## Ba2ScTaO6 (barium scandium tantalum oxide) [P4/mmm]
MACE-MPA-0 (machine-learned potential) results
C44: 87.29 GPa
Poisson's ratio (Hill): 0.244
speed of sound (longitudinal, polycrystalline): 6.266 km/s
transverse elastic wave velocity in the polycrystal: 3.647 km/s
Debye temperature Θ_D from the average sound velocity: 494.1 K

## rutile-type ruthenium dioxide, under uniaxial strain of +1% in the [001] direction
optB88-vdW results
N(E) within ~0.2 eV of E_F: 0.540 states/eV per atom
energy difference ΔE with respect to the unstrained lattice: 1.095 meV atom⁻¹
uniaxial stress σ (positive in tension): 3.815 GPa

## Mo4SeTe7 [Pm]
WC results
theoretical min. direct gap: 0.777 eV

## ordered ScGa0.5Al0.5S3 [Cm]
SevenNet-l3i5+D3(BJ) (machine-learned potential) results
bulk elastic modulus: 67 GPa

## TiAsCl [P3m1], biaxial ε_∥ = +3%, (0001) plane
PBE+D3(BJ) results
volume: 21.3 Å³ per atom

## Cs2AuInBr6 (cesium gold indium bromide) [Fm-3m], at 2 GPa
PET-OMat-S (machine-learned potential) results
volume: 32.7 Å³ per atom

## ordered VSnS3.5Se0.5 [P3m1], +2% axial strain along [11-20] at fixed cross-section
PBE+D3(BJ) results
maximum site-projected spin moment: 1.133 μ_B
energy difference ΔE with respect to the unstrained lattice: 2.606 meV atom⁻¹
uniaxial stress σ (positive in tension): 2.015 GPa

## Cd3SSeTe [Imm2], keeping the Hg3SSeTe lattice
optB88-vdW results
hole conductivity effective mass (directional harmonic mean): 0.147 m_0

## Co8Ni4As4P [I4/m]
DFT-PBE results
maximum site-projected spin moment: 0.010 μ_B

## InPbTe2 (indium lead telluride) [P4/mmm]
revPBE+D3(BJ) results
ΔH_f: -0.31 eV per atom

## Ti7C2N5 [C2/m], 48% unlike-species pairs, C2/m ordering
SevenNet-0 (machine-learned potential) results
volume: 9.7 Å³ per atom

## SrMgFeH6 (strontium magnesium iron hydride) [F-43m]
WC results
m_e*: 0.87 m_0